Calculated properties

At the r2SCAN-D4/SMD//B3LYP-D4 level, the breaking of the Al-P bond in a cluster model of AlP, Al(OH)2(H2O)-PH2, on reaction with HCl in the aqueous phase (via initial addition of the incoming ligand to the metal, 1 M etchant as a preformed complex, 3 added explicit waters) (remark: this method missed its lab check; includes the metal's uptake of water; the metal may hold too few waters) shows a Gibbs energy of the reactant complex relative to the separated reactants (25 °C) of -27.6 kJ/mol, a Gibbs energy of the first transition state relative to the separated reactants (Al-Cl forms, 25 °C) of -3.5 kJ/mol, a Gibbs energy of the first intermediate relative to the separated reactants (with the bond whole and a new group other than water on the metal, 25 °C) of -28.3 kJ/mol, a Gibbs energy of the second transition state relative to the separated reactants (H transfer, 25 °C) of 0.3 kJ/mol, a Gibbs energy of the second intermediate relative to the separated reactants (with the bond whole and a new group other than water on the metal, 25 °C) of -66.5 kJ/mol and a Gibbs energy of the product complex relative to the separated reactants (25 °C) of -99.7 kJ/mol.
At the PBE0-D3(BJ)/SMD//B3LYP-D4 level, the Si(OH)3-OAs(OH)2 + H2PO4⁻ reaction in water (Si–O cleavage, cluster model of arsenic-doped oxide) (explicit solvation by 3 further H2O, 1 mol dm⁻³ etchant, by an associative mechanism) (remark: this method missed its lab check) shows a Gibbs energy of the reactant complex relative to the separated reactants (25 °C) of -5.6 kJ/mol, a Gibbs energy of the first transition state relative to the separated reactants (Si-O forms, 25 °C) of 43.3 kJ/mol, a Gibbs energy of the intermediate relative to the separated reactants (adduct, 25 °C) of 29.3 kJ/mol, a Gibbs energy of the second transition state relative to the separated reactants (Si-O breaks and H transfer, 25 °C) of 49.4 kJ/mol and a Gibbs energy of the product complex relative to the separated reactants (25 °C) of -7.1 kJ/mol.
At the DLPNO-CCSD(T)/CBS//B3LYP-D4 plus ωB97M-V/SMD solvation level, Si–O bond cleavage by H3PO4 in the low-k organosilicate cluster model Si(CH3)(OH)2-OSiH3 in aqueous solution (no added explicit water, 1 mol L⁻¹ etchant, direct reaction path bypassing any adduct) (remark: this method missed its lab check) shows a Gibbs energy of the reactant complex relative to the separated reactants (25 °C) of 9.6 kJ/mol, a Gibbs energy of the transition state relative to the separated reactants (Si-O forms, Si-O breaks and H transfer, 25 °C) of 104.1 kJ/mol and a Gibbs energy of the product complex relative to the separated reactants (25 °C) of 19.8 kJ/mol.
According to r2SCAN-D4/SMD//B3LYP-D4, the aqueous hydrolysis of the silicon model compound Si(OH)3-SiH2F at the Si-Si bond (3 additional explicit water molecules, pure water, associative mechanism) (remark: this method missed its lab check) has a Gibbs energy of the reactant complex relative to the separated reactants (25 °C) of 6.3 kJ/mol, a Gibbs energy of the first transition state relative to the separated reactants (Si-O forms, 25 °C) of 47.5 kJ/mol, a Gibbs energy of the first intermediate relative to the separated reactants (adduct, 25 °C) of 40.0 kJ/mol, a Gibbs energy of the second transition state relative to the separated reactants (Si-Si breaks and H transfer, 25 °C) of 91.7 kJ/mol, a Gibbs energy of the second intermediate relative to the separated reactants (with the bond broken and a new group on the center, 25 °C) of 57.3 kJ/mol and a Gibbs energy of the third transition state relative to the separated reactants (3 H transfers, 25 °C) of 49.1 kJ/mol.
According to r2SCAN-D4/SMD//B3LYP-D4, Si-Ge bond oxidation in an aqueous medium with Br2 as the oxidizing agent (SiGe represented by a SiH2(GeH3)-GeH3 cluster) (microsolvated by 3 additional waters, 1 mol/L etchant, concerted oxidation) (remark: this method missed its lab check) has a Gibbs energy of the reactant complex relative to the separated reactants (25 °C) of 28.0 kJ/mol, a Gibbs energy of the transition state relative to the separated reactants (Si-O forms, Ge-Br forms, Si-Ge breaks, Br-Br breaks and H transfer, 25 °C) of 65.2 kJ/mol and a Gibbs energy of the product complex relative to the separated reactants (25 °C) of -235.8 kJ/mol.
According to ωB97M-V/SMD//B3LYP-D4, the breaking of the Al-N bond in a cluster model of AlN, AlCl2(H2O)-NHAl(OH)2(H2O), on reaction with H3PO4 in the aqueous phase (3 extra explicit H2O, [etchant] = 1 M, incoming ligand coordinates to the metal first) (remark: this method missed its lab check; includes the metal's uptake of water; the metal may hold too few waters; forms with a further bridge, which can be much lower, were left out) has a Gibbs energy of the reactant complex relative to the separated reactants (25 °C) of -29.9 kJ/mol, a Gibbs energy of the first transition state relative to the separated reactants (Al-O forms, 25 °C) of -9.1 kJ/mol, a Gibbs energy of the intermediate relative to the separated reactants (with the bond whole and a new group other than water on the metal, 25 °C) of -50.3 kJ/mol, a Gibbs energy of the second transition state relative to the separated reactants (Al-N breaks, 25 °C) of 8.7 kJ/mol and a Gibbs energy of the product complex relative to the separated reactants (25 °C) of -111.6 kJ/mol.
At the ωB97M-V/SMD//B3LYP-D4 level, aqueous-phase rupture of the Ga–O linkage in Ga(OH)2(H2O)-OGa(OH)2(H2O), a cluster mimicking Ga2O3, by a pair of HF molecules (via initial addition of the incoming ligand to the metal, 1 M etchant as a preformed complex, 3 added explicit waters) (remark: this method missed its lab check; includes the metal's uptake of water; the metal may hold too few waters; forms with a further bridge, which can be much lower, were left out) shows a Gibbs energy of the reactant complex relative to the separated reactants (25 °C) of -27.8 kJ/mol, a Gibbs energy of the first transition state relative to the separated reactants (Ga-F forms, 25 °C) of -11.7 kJ/mol, a Gibbs energy of the first intermediate relative to the separated reactants (with the bond whole and a new group other than water on the metal, 25 °C) of -54.6 kJ/mol, a Gibbs energy of the second transition state relative to the separated reactants (Ga-F forms, 25 °C) of -35.4 kJ/mol and a Gibbs energy of the third transition state relative to the separated reactants (Ga-O breaks, 25 °C) of -33.4 kJ/mol.
According to r2SCAN-D4/SMD//B3LYP-D4, neutral In–As bond hydrolysis in In(OH)2(H2O)–AsH2 (InAs cluster model) in water (2 extra explicit H2O, pure water, hydrolysis reaction) (remark: this method missed its lab check; includes the metal's uptake of water; the metal may hold too few waters) has a Gibbs energy of the reactant complex relative to the separated reactants (25 °C) of -15.3 kJ/mol, a Gibbs energy of the first transition state relative to the separated reactants (3 H transfers, 25 °C) of 78.1 kJ/mol, a Gibbs energy of the intermediate relative to the separated reactants (with the bond whole and no new group other than water on the metal, 25 °C) of 37.9 kJ/mol, a Gibbs energy of the second transition state relative to the separated reactants (In-As breaks, 25 °C) of 45.0 kJ/mol and a Gibbs energy of the product complex relative to the separated reactants (25 °C) of 40.7 kJ/mol.
At the LC-ωPBE-D3(BJ)/SMD//B3LYP-D4 level, the Ge–Ge bond-breaking reaction between HF2⁻ and Ge(SiH3)2(OH)-GeH3, a cluster model for SiGe, in water (1 M etchant, +3 explicit H2O, direct reaction, no adduct formed) (remark: this method missed its lab check) shows a Gibbs energy of the reactant complex relative to the separated reactants (25 °C) of 24.5 kJ/mol, a Gibbs energy of the intermediate relative to the separated reactants (with the bond broken and a new group on the center, 25 °C) of 138.3 kJ/mol and a Gibbs energy of the second transition state relative to the separated reactants (H transfer, 25 °C) of 138.7 kJ/mol.
According to PBE0-D3(BJ)/SMD//B3LYP-D4, NH3-promoted Si–N hydrolysis of the silicon nitride model cluster Si(NHSiH3)F2-NHSiH3 in water (explicit solvation by 3 further H2O, 1 mol dm⁻³ etchant, by an associative mechanism) (remark: this method missed its lab check) has a Gibbs energy of the reactant complex relative to the separated reactants (25 °C) of 25.5 kJ/mol, a Gibbs energy of the first transition state relative to the separated reactants (Si-O forms and H transfer, 25 °C) of 41.7 kJ/mol, a Gibbs energy of the first intermediate relative to the separated reactants (adduct, 25 °C) of -16.3 kJ/mol, a Gibbs energy of the second transition state relative to the separated reactants (H transfer, 25 °C) of 5.5 kJ/mol, a Gibbs energy of the second intermediate relative to the separated reactants (adduct, 25 °C) of 0.0 kJ/mol and a Gibbs energy of the third intermediate relative to the separated reactants (adduct, 25 °C) of 16.1 kJ/mol.
At the r2SCAN-D4/SMD//B3LYP-D4 level, the hydrolysis of the Si–O bond of Si(OH)3-OH in aqueous solution (in water alone, 1 additional explicit solvent water, associative mechanism) (remark: this method missed its lab check) shows a Gibbs energy of the reactant complex relative to the separated reactants (25 °C) of 7.8 kJ/mol, a Gibbs energy of the first transition state relative to the separated reactants (Si-O forms, 25 °C) of 62.5 kJ/mol, a Gibbs energy of the intermediate relative to the separated reactants (adduct, 25 °C) of 58.4 kJ/mol, a Gibbs energy of the second transition state relative to the separated reactants (Si-O breaks and 2 H transfers, 25 °C) of 93.2 kJ/mol and a Gibbs energy of the product complex relative to the separated reactants (25 °C) of 8.0 kJ/mol.
According to LC-ωPBE-D3(BJ)/SMD//B3LYP-D4, the breaking of the In-P bond in a cluster model of InP, In(OH)2(H2O)-PH2, on reaction with HCl in the aqueous phase (via initial addition of the incoming ligand to the metal, 1 M etchant as a preformed complex, 3 added explicit waters) (remark: this method missed its lab check; includes the metal's uptake of water; the metal may hold too few waters) has a Gibbs energy of the reactant complex relative to the separated reactants (25 °C) of -49.4 kJ/mol and a Gibbs energy of the first transition state relative to the separated reactants (In-Cl forms and In-O breaks, 25 °C) of -32.9 kJ/mol.
According to ωB97M-V/C-PCM//B3LYP-D4, the aqueous cleavage of the Si-N bond of SiF3-N(SiH3)2 (a cluster model of silicon nitride) by HF (4 further explicit waters, etchant at 1 mol/L, associative path) (remark: this method missed its lab check) has a Gibbs energy of the reactant complex relative to the separated reactants (25 °C) of 38.9 kJ/mol, a Gibbs energy of the first intermediate relative to the separated reactants (adduct, 25 °C) of 7.5 kJ/mol, a Gibbs energy of the second transition state relative to the separated reactants (H transfer, 25 °C) of 28.8 kJ/mol, a Gibbs energy of the second intermediate relative to the separated reactants (adduct, 25 °C) of 13.7 kJ/mol, a Gibbs energy of the third transition state relative to the separated reactants (Si-O forms, 25 °C) of 20.7 kJ/mol and a Gibbs energy of the third intermediate relative to the separated reactants (adduct, 25 °C) of -22.6 kJ/mol.
At the DLPNO-CCSD(T)/CBS//B3LYP-D4 plus ωB97M-V/SMD solvation level, the aqueous cleavage of the Ge-O bond of Ge(OH)3-OSiH3 (a cluster model of SiGe's oxide) by F⁻ (no further explicit waters, etchant at 1 mol/L, associative path) (remark: this method missed its lab check; with so few waters the separated reactants lie too high, so the etchant seems too reactive) shows a Gibbs energy of the reactant complex relative to the separated reactants (25 °C) of -39.2 kJ/mol, a Gibbs energy of the first transition state relative to the separated reactants (Ge-F forms, 25 °C) of -28.8 kJ/mol, a Gibbs energy of the intermediate relative to the separated reactants (adduct, 25 °C) of -69.8 kJ/mol, a Gibbs energy of the second transition state relative to the separated reactants (Ge-O breaks, 25 °C) of -6.4 kJ/mol and a Gibbs energy of the product complex relative to the separated reactants (25 °C) of -27.6 kJ/mol.
According to ωB97M-V/SMD//B3LYP-D4, the aqueous cleavage of the Ta-O bond of TaO(OH)2-OTaO(OH)2 (a cluster model of Ta2O5) by HF (2 further explicit waters, etchant at 1 mol/L, a path on which the metal first binds the new group) (remark: this method missed its lab check; includes the metal's uptake of water; the metal may hold too few waters; forms with a further bridge, which can be much lower, were left out) has a Gibbs energy of the reactant complex relative to the separated reactants (25 °C) of -36.0 kJ/mol, a Gibbs energy of the intermediate relative to the separated reactants (with the bond whole and a new group other than water on the metal, 25 °C) of -99.1 kJ/mol and a Gibbs energy of the product complex relative to the separated reactants (25 °C) of -54.9 kJ/mol.
According to ωB97M-V/C-PCM//B3LYP-D4, the aqueous oxidation of the Si-H bond of Si(GeH3)3-H (a SiGe cluster model) by H2O2 with F⁻ (3 extra explicit H2O, preassociated etchant at 1 mol/L, multistep oxidation) (remark: this method missed its lab check) has a Gibbs energy of the reactant complex relative to the separated reactants (25 °C) of 41.8 kJ/mol, a Gibbs energy of the first transition state relative to the separated reactants (Si-F forms, 25 °C) of 54.3 kJ/mol, a Gibbs energy of the intermediate relative to the separated reactants (adduct, 25 °C) of 40.8 kJ/mol, a Gibbs energy of the second transition state relative to the separated reactants (H-O forms, Si-H breaks, O-O breaks and H transfer, 25 °C) of 131.2 kJ/mol and a Gibbs energy of the product complex relative to the separated reactants (25 °C) of -382.6 kJ/mol.